First-principles data

2×2 In adatom structure of clean InN(0001), neutral Sn atom on In's site, 1.30 nm² cell by HSE06-D3(BJ)//r2SCAN+rVV10 (remark: r2SCAN+rVV10 missed its lab check; its electronic state is in doubt; the polar slab has an unscreened field) → segregation energy E(threefold top-layer site) − E(atomic layer 5) 0.15 eV